Computed values

formula  symmetry  system  method  remark  result
displacement of one H2O from [Mn(H2O)6]²⁺(aq) by CH2N5⁻(aq) to form [Mn(CH2N5)(H2O)5]⁺(aq)  -  ligand, in any protonation state: 5-aminotetrazolate  ωB97M-V/C-PCM//B3LYP-D4 with no outer waters  the same calculation in ωB97M-V/SMD missed its lab check  log10 of the complex formation constant at 25 °C 5.7
polar orthorhombic HfO2  Pca2_1  vacancy–vacancy defect pair (Va_O–Va_O), charge -1, spin 1/2, on the O site with 4 Hf at a mean 2.18 Å and the O site with 4 Hf at a mean 2.18 Å, about C1 symmetry, nucleus: Hf with 6 O at 2.03 to 2.20 Å, 3.32 Å from the atom with the most spin  DD-PBE0 on HSE06 geometries  this charge is never the stable one; the electron may be partly the host's own  N↑ − N↓ in the atom's Voronoi cell 0.041 electrons
W(110) with adsorbed CH2CHOH  -  -  detailed balance with unit sticking on rev-vdW-DF2  this method missed its lab check on binding energies  log10 of the desorption rate constant in s⁻¹ at 200 °C -3.1; log10 of the desorption rate constant in s⁻¹ at 300 °C 0.6; log10 of the desorption rate constant in s⁻¹ at 400 °C 3.2
α-Al2O3  R-3c  O–C defect pair (O_i–C_Al), charge +2, C1 symmetry, local vibrational mode: the 4th highest of 5  DFT (r2SCAN)  -  vibration angle of the defect's O atom with respect to the c-axis 84 deg
NbBe12  I4/mmm  geometry optimized at the r²SCAN level  LAK  -  Sharvin conductance per unit area through the (001) plane 0.604 ×10¹⁵ S/m²; Sharvin conductance per unit area through the (100) plane 0.387 ×10¹⁵ S/m²; Sharvin conductance per unit area through the (110) plane 0.408 ×10¹⁵ S/m²; Sharvin conductance per unit area through the (101) plane 0.558 ×10¹⁵ S/m²; Sharvin conductance per unit area through the (111) plane 0.528 ×10¹⁵ S/m²
Lu,Ta-codoped polar orthorhombic Hf0.5Zr0.5O2 (Pca2₁) with 6.25% Lu and 6.25% Ta on the cation sites  -  σ = 0, one Hf14Zr14Lu2Ta2O64 SQS supercell, coherent polarization reversal with polar/spacer layer exchange  DFT-PBEsol  the same calculation in r2SCAN+rVV10 missed its lab check; another path to the same state is lower; real films switch at far lower fields  intrinsic coercive field for forward switching, from the steepest slope of the energy path 14.9 MV/cm; intrinsic coercive field from the maximum slope of the switching path, backward 14.9 MV/cm
hydroxylated (101) surface of α-cristobalite SiO2, 4.9 OH nm⁻², all single silanols  -  reaction O-SiMe2(NMe2)* + H → O-SiMe(NMe2)(CH2)* + H2 (hydrogen abstraction by a radical; following O-H* + SiMe2(NMe2)2 → O-SiMe2(NMe2)* + HNMe2; the grafted Si is bonded to one O of the surface), 1.63 nm² simulation cell  r2SCAN+rVV10  -  ΔZPE‡ (transition state minus adsorbed state) -0.09 eV; zero-point vibrational energy (ZPVE) correction to the TS energy, relative to the separated reactants -0.06 eV; ZPE shift of the initial-state adsorption energy (before reaction) 0.03 eV; change in zero-point energy from the separated reactants to the separated products -0.09 eV
SiClCH3* dissociation to CH3* + SiCl* on Si-terminated MoSi2(112) (tetragonal phase)  -  -  harmonic transition-state theory on rev-vdW-DF2  this method missed its lab check on barriers; the surface itself rearranges  log10 of the reverse rate coefficient in s⁻¹ per surface site at 300 °C, for unit coverages of the reacting species 0.6
(111) SrTiO3/CaTiO3 perovskite SL  -  alternating 3 and 1 cation planes, zero stress  DFT-PBEsol  not checked against measurements  E_form from 0.75 perovskite-type SrTiO3 and 0.25 perovskite-type CaTiO3 45.5 meV per formula unit
the gas-phase dissociative ionization e⁻ + GeMe(NH2) → GeMe⁺ + NH2 + 2 e⁻  -  -  B2GP-PLYP-D3(BJ)//ωB97X-D3(BJ)  not checked against measurements  thermochemical onset at 0 K 10.73 eV
clean (10-10)-oriented slab of wurtzite ZnO  -  reaction ZnCl2(NMe3)* + 2 H* (on O) → Zn vacancy holding 2 H + ZnCl2(NMe3)(g) at a top Zn atom (originally bonded to 3 O), in-plane supercell area: 1.34 nm2  RPBE//r2SCAN+rVV10  not checked against measurements; a state may be metastable  E_des of the etch product 1.33 eV
a regular O atom (as a self-trapping site) near the interface of SiO2 on Si3N4  -  1.7 Å into the amorphous SiO2 from interface 2, at a site bonded to 2 Si, Fermi level at the VBM of amorphous Si3N4  HISS  one site in one model; not checked against measurements  formation energy referenced to the neutral as-built site, charge state 0 0.00 eV
TiI4/Si(100)-(2×1)-Cl (one Cl bonded to each dimer atom)  -  coverage 0.85 × 10¹⁴ cm⁻², molecular state  ωB97M-V//r2SCAN+rVV10  not checked against measurements; at best metastable, as a reacted form is lower in r2SCAN+rVV10  ΔE_ads (negative means binding) -0.51 eV
dissociation of adsorbed Al(C2H5)2F into adsorbed Al(C2H5)2 and F on the Al/Ir-terminated IrAl(110) surface  -  -  harmonic transition-state theory on r2SCAN+rVV10//rev-vdW-DF2  the same calculation in rev-vdW-DF2 missed its lab check on barriers  decadic logarithm of the forward rate coefficient in s⁻¹ at 200 °C 0.3; decadic logarithm of the forward rate coefficient in s⁻¹ at 300 °C 2.8; decadic logarithm of the forward rate coefficient in s⁻¹ at 400 °C 4.6; log10 of the reverse rate coefficient in s⁻¹ per surface site at 300 °C, for unit coverages of the reacting species 11.0; log₁₀ of the surface reaction probability per collision from the gas phase at 300 °C 0.0
H atom loss from gaseous SiHBrI to form SiBrI  -  -  ωB97M-V//ωB97X-D3(BJ)  not checked against measurements  BDE(0 K) 1.95 eV
reaction RhCp(CO)* → Rh(Cp)* + CO* on Rh(211)  -  -  optB88-vdW//rev-vdW-DF2  the same calculation in rev-vdW-DF2 missed its lab check  transition-state energy relative to the adsorbed reactant 0.37 eV
gaseous Al(CF3)Cl2  -  name: dichloro(trifluoromethyl)aluminium  binary-encounter-Bethe (BEB) theory on Hartree-Fock orbitals with an ωB97M-V threshold  not checked against measurements  maximum total ionisation cross section by electron impact 11.9 Å²; electron energy at the ionization cross section maximum 88 eV
amorphous In-Ga-Zn-O (In:Ga:Zn = 1:1:2)  -  O vacancy (charge +1; the missing O was bonded to 1 In, 1 Ga and 2 Zn; nearest metals Zn at 1.8 Å, Ga at 1.9 Å, In at 2.2 Å, Zn at 2.4 Å and In at 3.4 Å)  HSE06 on r2SCAN geometries  not checked against measurements; a learned potential made the glass; it may ionize in a larger cell; this form is never the stable one in HSE06  overall ESR hyperfine broadening from In, Ga and H nuclei (standard deviation σ) 44.9 mT; standard deviation of the full EPR spectrum due to In, Ga and H hyperfine splittings excluding the largest-contributing nucleus 23.8 mT; spin-density participation ratio normalised to a cell of about 160 atoms 0.059
the reaction CH3CH* → CH3C* + H* on Si-terminated TiSi(210) (axes b < c < a)  -  -  harmonic transition-state theory on rev-vdW-DF2  this method missed its lab check on barriers  decadic logarithm of the forward rate coefficient in s⁻¹ at 200 °C 4.8; decadic logarithm of the forward rate coefficient in s⁻¹ at 300 °C 6.3; decadic logarithm of the forward rate coefficient in s⁻¹ at 400 °C 7.4; log10 of the reverse rate coefficient in s⁻¹ per surface site at 300 °C, for unit coverages of the reacting species 8.8
C  Fd-3m  substitutional F dopant  DFT (r2SCAN)  -  Bader charge of the F atom in charge state 0 -0.66 e; Bader charge of the F atom in charge state -1 -0.66 e
zinc-blende ZnSe  F-43m  H–vacancy defect pair (H_i–Va_Se), charge +1, C2v symmetry, atom: the defect's H, with 2 Zn as neighbours  DFT (r2SCAN)  -  on-site IFC along the stiffest principal axis (rest of the lattice fixed) 4.89 eV/Å²; on-site force constant along the intermediate principal axis (all other atoms fixed) 2.17 eV/Å²; on-site force constant along the softest direction (all other atoms fixed) 1.42 eV/Å²; harmonic zero-point energy difference (H minus D) 46 meV
amorphous InGaZnO4 (cooled at 3 K/ps)  -  In atom (neighbours O at 2.05, 2.15, 2.21, 2.23 and 2.56 Å; nearest metal Zn at 3.14 Å; 1.99 Å from the defect) with the most spin in its sphere at an O vacancy (charge +1; the missing O was bonded to 2 In and 1 Zn; nearest metals Zn at 1.9 Å, In at 2.0 Å, In at 2.0 Å, Ga at 3.3 Å and Zn at 3.6 Å)  HSE06 on r2SCAN geometries  a learned potential made the glass; this form is never the stable one in HSE06  site-projected s spin magnetisation (PAW sphere) 0.055 electrons; atomic p spin population (PAW sphere) 0.035 electrons; nd↑ − nd↓ in the atom's PAW sphere 0.007 electrons
AlN etching in water (cluster Al(OH)2(H2O)-NHAl(OH)2(H2O), Al-N bond broken by 2 HF)  -  reactants plus 3 explicit H2O, preformed etchant complex conc. 1 M, incoming group attaches to the metal first  PBE0-D3(BJ)/SMD//B3LYP-D4  this method missed its lab check; includes the metal's uptake of water; the metal may hold too few waters; forms with a further bridge, which can be much lower, were left out  reactant-complex free energy at 25 °C, referenced to the free reactants -25.1 kJ/mol; free energy of TS1 (Al–F formation with H transfer) relative to the isolated reactants at 25 °C 4.3 kJ/mol; free energy of intermediate 1 (bond not yet cleaved, new ligand other than water bound to the metal) at 25 °C with respect to the separated reactants -53.9 kJ/mol; ΔG_TS2 relative to the free reactants (Al-F bond forming, T = 25 °C) -18.2 kJ/mol; Gibbs free energy change at 25 °C from the separated reactants to the second intermediate, with the bond intact and a new non-water ligand on the metal center -84.6 kJ/mol; free energy of the product complex with respect to the isolated reactants at 25 °C -117.5 kJ/mol
polar Pca2₁ Hf0.5Zr0.5O2 containing Gd on 6.25% of cation sites together with compensating O-site vacancies on 1.56% of O sites  -  (001) thin film, in-plane biaxial strain -3%, one Hf15Zr15Gd2O63 quasirandom supercell, homogeneous ferroelectric switching along the Pbcm path in which O²⁻ penetrates the cation planes  DFT-PBEsol  the same calculation in r2SCAN+rVV10 missed its lab check; real films switch at far lower fields  intrinsic coercive field for forward switching, from the steepest slope of the energy path 18.0 MV/cm; intrinsic coercive field from the maximum slope of the switching path, backward 15.9 MV/cm
bare RuAl(110) following nitrogen adsorption, 8.0 × 10¹⁴ cm⁻² N added  -  in-plane supercell area: 1.00 nm2  r2SCAN+rVV10  r2SCAN+rVV10's magnetism here may be an artefact; this coverage is unstable against its neighbours, or a lower structure was missed  mean Bader charge (added N bonded to 1 Al and 2 Ru) -1.24 e; mean N-Ru bond length (added N bonded to 1 Al and 2 Ru) 1.896 Å; mean N-Al bond length (added N bonded to 1 Al and 2 Ru) 1.865 Å
gas-phase reaction Sn(OiPr)2 → Sn(OH)(OiPr) + propene  -  -  transition-state theory on r2SCAN-D4//PBE0-D3(BJ)  not checked against measurements  log10 of the high-pressure-limit unimolecular rate constant k∞ in s⁻¹ at 200 °C -12.0; log10 of the high-pressure-limit unimolecular rate constant k∞ in s⁻¹ at 300 °C -7.5; log10 of the high-pressure-limit unimolecular rate constant k∞ in s⁻¹ at 400 °C -4.2
Si3Ge (P-4m2) containing 1.5×10²¹ Bi atoms/cm³ in place of 4.17% of the Si atoms  -  ordered alloy, periodic array of neutral dopants, site beside 2 Si and 2 Ge, at the undoped r2SCAN lattice, site symmetry mm2, no spin-orbit coupling  DFT (r2SCAN)  not checked against measurements; another form is close in energy, and other methods may prefer it; the sampled k-points may miss some valleys  Fermi level relative to the conduction band minimum 0.451 eV
Mg atom inserted into amorphous WN  -  optimized from starting points in the largest free-volume pockets, avg. over sites  PBEsol on r2SCAN geometries  not checked against measurements; a learned potential made the glass; the glass settled further at some sites  E_sol vs. bulk Mg -1.39 eV
gaseous GaH2Ph  -  -  PBE0-D3(BJ)  -  electric dipole moment 1.04 D; highest occupied molecular orbital (HOMO) energy -7.42 eV; theoretical E_LUMO − E_HOMO 5.70 eV; ZPE correction to the electronic energy 273.0 kJ/mol; entropy at 298 K and standard pressure 346 J/(mol K); harmonic IR peak position of the most intense band 1975 1/cm
amorphous In-Ga-Zn-O (In:Ga:Zn = 3:1:1)  -  O atom (bonded to 2 In and 1 Ga; to 3 In and 1 Ga without the defect; 2.81 Å from the defect) at interstitial H (charge -1; as H on metal; nearest metals In at 2.0 Å, In at 2.0 Å, In at 2.8 Å, In at 2.9 Å and In at 3.0 Å)  DFT (r2SCAN)  such values missed their lab check; a learned potential made the glass; usually not the lowest form at this charge; includes a lasting rearrangement of the glass  ¹⁷O quadrupole coupling constant (C_Q) -1.66 MHz; EFG asymmetry parameter η 0.69
nitrogen ingress at the Ni/Si-terminated (111) face of NiSi  -  axes b < a < c, the most weakly bound atom of an adsorbed layer of 5.2 N atoms/nm² (4 per cell), with the others left on the surface, from its most stable site on the surface to that up to 2.15 Å deep  rev-vdW-DF2  not checked against measurements; the layer reconstructs the surface, and other reconstructions may be lower  overall activation barrier Ea (not ZPE-corrected) 2.13 eV; ZPE(TS) − ZPE(IS) -0.02 eV; ν0(300 °C) 7.7e+12 s⁻¹
amorphous In-Ga-Zn-O (In:Ga:Zn = 4:1:1)  -  O atom (bonded to 3 In; 2.52 Å from the defect) at an O vacancy holding one H (charge -1; as H on metal; the missing O was bonded to 4 In; nearest metals In at 1.8 Å, In at 2.0 Å, In at 2.6 Å, In at 2.8 Å and In at 3.4 Å)  DFT (r2SCAN)  such values missed their lab check; a learned potential made the glass; it may ionize in a larger cell; metals trap two of the electrons, and in HSE06 such forms are almost never as stable as charge +1  ¹⁷O quadrupole coupling constant (C_Q) 4.75 MHz; EFG asymmetry parameter η 0.37